When AlHf₂N₃ (Immm) is calculated with PET-OMat-S (machine-learned potential), the volume per atom is 10.8 A^3/atom.